First-principles data

## MgZr6Bi2 (P-62m)
DFT-r2SCAN results
wavelength of the dip in reflectivity: 390 nm
dip reflectivity R_dip: 41 %

## LaMg2P2 (P-3m1)
DFT-r2SCAN results
wavelength of the dip in reflectivity: 750 nm
dip reflectivity R_dip: 15 %

## ZrP2 (Pnma)
DFT-r2SCAN results
wavelength of the dip in reflectivity: 650 nm
dip reflectivity R_dip: 46 %

## YZrP2 (P4/mmm)
DFT-r2SCAN results
wavelength of the dip in reflectivity: 620 nm
dip reflectivity R_dip: 31 %

## Ca2Ir2Pt (Immm)
DFT-r2SCAN results
wavelength of the dip in reflectivity: 560 nm
dip reflectivity R_dip: 44 %

## LaV2Ir2 (I4/mmm)
DFT-r2SCAN results
wavelength of the dip in reflectivity: 440 nm
dip reflectivity R_dip: 42 %

## Ca2IrAl3 (R-3m)
DFT-r2SCAN results
wavelength of the dip in reflectivity: 410 nm
dip reflectivity R_dip: 44 %

## CaTi2Rh2 (I4/mmm)
DFT-r2SCAN results
wavelength of the dip in reflectivity: 520 nm
dip reflectivity R_dip: 41 %

## Y2GaSi2 (P4/mbm)
DFT-r2SCAN results
wavelength of the dip in reflectivity: 450 nm
dip reflectivity R_dip: 51 %

## HfTi3Bi2As2 (P3m1)
DFT-r2SCAN results
wavelength of the dip in reflectivity: 610 nm
dip reflectivity R_dip: 47 %

## Ag4Se2S (C2/m)
DFT-r2SCAN results
wavelength of the dip in reflectivity: 410 nm
dip reflectivity R_dip: 29 %

## CrP (P6_3/mmc)
DFT-r2SCAN results
wavelength of the dip in reflectivity: 400 nm
dip reflectivity R_dip: 39 %